Computed values

With PBE+D3(BJ), we obtain for ordered W₀.₅Mo₀.₅Se₂ [Pmma] (ε_biax = +1% in the (100) plane) a longest W bond length in the first coordination shell of 2.538 Å and an out-of-plane strain normal to (100) of -0.386 %.

With r²SCAN, we obtain for Cd₃SSeTe [P3m1] a formation energy per atom of -0.55 eV per atom.